- yttrium aluminum garnet (YAG), rhenium atom occupying an yttrium lattice site (Re_Y): r²SCAN with HSE06 band edges (remark: such peaks were too low in GaN) PL peak position for radiative electron capture by the +2 charge state 2.77 eV
- ordered Ga0.125Al0.875N (space group Cm), manganese atom occupying a gallium lattice site (Mn_Ga), an ordered alloy: r²SCAN with HSE06 band edges (remark: such peaks were too low in GaN; this method missed its lab check on levels) PL peak position for radiative hole capture by the -1 charge state 1.93 eV